First-principles data

Formula; Symmetry; Case; Functional; Remark; Threshold defect concentration (lowering the lattice thermal conductivity at 300 K by 10%) [cm⁻³]
α-Ga₂O₃; R-3c, no. 167; iron dopant on a gallium site (Fe(Ga)), charge state +2, 3 unpaired electrons, free-carrier scattering neglected, directionally averaged; r²SCAN + T-matrix and Boltzmann transport; "this method missed its lab check on dopants that give free carriers; the defect's scattering is probably a little low; leaves out scattering by the defect's spin or reorientation"; 1.1e+20